DFT results

When the reaction BuNH2 → C4H10N* + H* (by N-H scission; BuNH2 = butylamine) on bare Ru(0001) (1.01 nm² cell) is calculated with optB88-vdW//r²SCAN+rVV10 (remark: not checked against measurements), the adsorbed-product state energy with respect to the isolated reactants is -1.71 eV. We ran r²SCAN+rVV10//rev-vdW-DF2 on BHF₂(ads) → BHF(ads) + F(ads) on the Mo(111) surface (remark: not checked against measurements) and found that its reaction energy with each species adsorbed separately is -0.30 eV. We ran RPBE//rev-vdW-DF2 on the elementary step MoO(HCl)NCl* → MoONCl* + HCl* on the Mo/N termination of β-Mo₂N(001) (remark: this method puts whole depositions too far uphill; a bond is so stretched that an adsorbate may be little more than its pieces) and found that its reaction energy with each species adsorbed separately is -0.22 eV. We ran r²SCAN+rVV10//rev-vdW-DF2 on the surface reaction Al(C₂H₅)₂(acac)(ads) → Al(C₂H₅)₂(ads) + acac(ads) on Al/Rh-terminated RhAl(110) (acac: acetylacetonate) (remark: this method puts whole depositions too far uphill) and found that its reaction energy with each species adsorbed separately is 0.73 eV. We ran rev-vdW-DF2 on the reaction SiOH* → OH* + Si* on Ru/Si-terminated CsCl-type RuSi(110) (remark: not checked against measurements) and found that its reaction energy with each species adsorbed separately is 1.07 eV. We ran rev-vdW-DF2 on dissociation of adsorbed AlH(CH₃)F into adsorbed AlH(CH₃) and an adsorbed F atom on Al-terminated γ-TiAl(110) (remark: this method puts whole depositions too far uphill) and found that its reaction energy with each species adsorbed separately is 0.37 eV. We ran rev-vdW-DF2//r²SCAN+rVV10 on the reaction SiMe2(NMe2)2 → C6H17N2Si* + H* (by C-H scission, on the surface's metal atoms; SiMe2(NMe2)2 = bis(dimethylamino)dimethylsilane) on bare TiN(100) (1.16 nm² cell) (remark: not checked against measurements) and found that its adsorbed-product state energy with respect to the isolated reactants is -0.75 eV. When the reaction [C11H19O2]* + HfCl4 → Cl* + [C11H19O2]HfCl3* at a full inhibitor layer of 2,2,6,6-tetramethyl-3,5-heptanedione (enol) (bound by Hthd → C11H19O2* + ½ H2; 1.3 per nm²) on bare W(110) (1.48 nm² cell) is calculated with optB88-vdW//r²SCAN+rVV10 (remark: not checked against measurements), the adsorbed-product state energy with respect to the isolated reactants is 0.39 eV. When the reaction AlI* → Al* + I* on Cu(111) is calculated with optB88-vdW//rev-vdW-DF2 (remark: this method puts whole depositions too far uphill), the reaction energy with each species adsorbed separately is 0.26 eV. When the etch step (*Si)2GeF2 + F2(g) → (*Si)GeF3 + *SiF (F2 breaking the Ge-Si back bond; once the site has reacted with 1 F2) on Si₀.₅Ge₀.₅(100)-2×1 capped with one F per dimer atom (bonded neighbors of one Ge in the initial state: F (1.72 Å), F (1.77 Å), Si (2.39 Å), Si (2.40 Å), lateral cell area 1.22 nm²) is calculated with RPBE//r²SCAN+rVV10 (remark: not checked against measurements; one random arrangement of the alloy), the reaction energy from the separated reactants to the product is -5.43 eV and the ΔE_rxn (separated reactants → product, most favourable site found) is -5.86 eV. When the reaction O-H* + Hf(NMe2)4 → O-Hf(NMe2)3* + HNMe2 (Hf(NMe2)4 = tetrakis(dimethylamido)hafnium) at a full inhibitor layer of acetylacetone (enol) (bound by Hacac + OH* → C5H7O2* + H2O; 2.8 per nm²) on native cobalt oxide, modelled as wurtzite CoO(0001) with 5.7 bridging OH/nm² (surface cell area 1.40 nm²) is calculated with optB88-vdW//r²SCAN+rVV10 (remark: not checked against measurements; this method nearly closes the oxide's gap), the adsorbed-product state energy with respect to the isolated reactants is -0.11 eV and the overall energy change of reaction from isolated reactants to isolated products is 0.28 eV. When the reaction TiI4 → TiI3* + I* (opening one of the surface's Si-Si bonds) on H-capped silicon (100)-(2×1) surface, one H on each atom of the dimers (surface cell area 1.18 nm²) is calculated with optB88-vdW//r²SCAN+rVV10 (remark: not checked against measurements), the adsorbed-product state energy with respect to the isolated reactants is 0.33 eV. We ran r²SCAN+rVV10//rev-vdW-DF2 on the reaction O2* → 2 O* on Si-terminated MnP-type RhSi(011) (axes b < a < c) (remark: not checked against measurements) and found that its reaction energy with each species adsorbed separately is -2.54 eV. When the reaction CH2C(C)CH* → CH2CC* + CH* on Al-terminated RuAl(100) precovered with 1.9 tmm per nm² (1.07 nm² cell, tmm: trimethylenemethane) is calculated with RPBE//rev-vdW-DF2 (remark: not checked against measurements), the reaction energy with each species adsorbed separately is 0.23 eV. We ran r²SCAN+rVV10 on the reaction N-H* + Mo(NtBu)2(NMe2)2 → N-Mo(NtBu)2(NMe2)* + HNMe2 (Mo(NtBu)2(NMe2)2 = bis(tert-butylimido)bis(dimethylamido)molybdenum) on AlN(0001) with three NH₂ and one NH₃ per four surface Al atoms (surface cell area 1.00 nm²) (remark: not checked against measurements; the gaseous product is hardly bound there; the polar slab has an unscreened field) and found that its adsorbed-product state energy with respect to the isolated reactants is 0.23 eV. We ran rev-vdW-DF2 on the reaction SiH2Cl2* → SiHCl2* + H* on Ni/Si-terminated NiSi(111) precovered with 2.6 Si per nm² (1.16 nm² cell) (remark: not checked against measurements) and found that its reaction energy with each species adsorbed separately is -0.69 eV. When the ligand transfer F* + SiHCl(CH3)2 → Cl* + SiHF(CH3)2, which hands Cl to a top Hf atom (originally bonded to 5 F and 3 O) on surface-fluorinated monoclinic HfO₂(1̄11) (F coverage: 18.3 atoms/nm²) (1.31 nm² supercell) is calculated with rev-vdW-DF2//r²SCAN+rVV10 (remark: not checked against measurements; the ligand ends on another atom; the starting site has a lower form; the surface is metastable, as it has a lower form), the ΔE_r from isolated reactants to desorbed products is 0.09 eV. We ran optB88-vdW//rev-vdW-DF2 on the IrSi(011) surface reaction cyclo[C(CH₂CH₃)(SiH₂)CHCHCHCH]* → cyclo[C(CH₂CH₃)(SiH)CHCHCHCH]* + H* (silicon termination, unit cell with b < a < c) (remark: not checked against measurements) and found that its reaction energy with each species adsorbed separately is -0.01 eV. When CH₂CHCH₂* → CH₂CCH₂* + H* on the Si-terminated NiSi₂(111) surface is calculated with RPBE//rev-vdW-DF2 (remark: not checked against measurements), the reaction energy with each species adsorbed separately is 0.29 eV. We ran r²SCAN+rVV10//rev-vdW-DF2 on the reaction HMe-amd* → Me-amd* + H* on Ni-terminated δ-Ni2Si(100) (axes b < a < c) (HMe-amd: N,N'-dimethylacetamidine, Me-amd: N,N'-dimethylacetamidinate) (remark: not checked against measurements) and found that its reaction energy with each species adsorbed separately is 0.05 eV. When the reaction Si-N + NH3 → Si-NH2 + H-N of one molecule with one Si-N bond in amorphous hydrogenated silicon nitride (SiN:H) with 20 atomic percent hydrogen (simulation cell Si₄₄N₆₂H₂₆) (at one 1.79 Å bond picked for a low transition state and for a low product, with the attacked Si bonded to 1 H and 3 N, and the leaving N to 1 H and 2 Si at angles of 109° and 136° to the bond) is calculated with r²SCAN on r²SCAN+rVV10 geometries (remark: the same calculation in r2SCAN+rVV10 missed its lab check on reaction energies; the glass is a bond-switching model; includes a lasting rearrangement of the glass), the ΔE_rxn (vs. free molecule + empty glass, negative = favourable) is -0.78 eV. We ran RPBE//r²SCAN+rVV10 on the ligand transfer F* + SiCl2(CH3)2 → Cl* + SiFCl(CH3)2, which hands Cl to a top La atom (originally bonded to 9 F) on LaF3(0001) (1.33 nm² cell) (remark: not checked against measurements; other bonds change too) and found that its ΔE_r from isolated reactants to desorbed products is -0.30 eV, its reaction energy before product desorption, relative to the separated reactants is -0.14 eV and its product desorption energy is -0.16 eV. We ran HSE06-D3(BJ)//r²SCAN+rVV10 on the reaction MoOCl4 → MoOCl3* + Cl* on amorphous MoO3 with 4.1 OH per nm² (a model of molybdenum's native oxide) (1.46 nm² cell) (remark: not checked against measurements; one patch of a glass that a learned potential made) and found that its adsorbed-product state energy with respect to the isolated reactants is -0.93 eV. We ran ωB97M-V//r²SCAN+rVV10 on the reaction Mo(MeCp)(CO)2(NO) → Mo(MeCp)(CO)(NO)* + CO (Mo(MeCp)(CO)2(NO) = dicarbonyl(methylcyclopentadienyl)(nitrosyl)molybdenum) on methylated amorphous SiO₂ with 2.8 Si-CH₃/nm² and 1.4 OH/nm² (model of SiOCH) (surface cell area 1.45 nm²) (remark: not checked against measurements; one patch of a glass that a learned potential made; the slab may have a lower form) and found that its overall energy change of reaction from isolated reactants to isolated products is 0.72 eV.